First-principles data

r²SCAN ΔSCF on r²SCAN+rVV10 geometries gives a Hf atom (in Cl2Hf; bonded to 2 Cl, and to 4 O of the surface) of the adsorbed product of the step O-H* + O-HfCl3* → (O)2HfCl2* + HCl (earlier: HfCl4 binds at O-H and loses Cl as HCl) on amorphous HfO₂ with 6.7 OH groups/nm² (surface concentration Γ = 0.84 nm⁻²) (remark: its lab check passed, but had no case like this; one small patch, and a learned potential made the glass; its calibration, in a metal, may not carry over; the product may have lower forms; less sure for a transition metal in a compound) a Hf 4f7/2 core-level binding energy (CLBE, from the surface's pre-adsorption vacuum level, aligned to one measured peak) of 21.02 eV.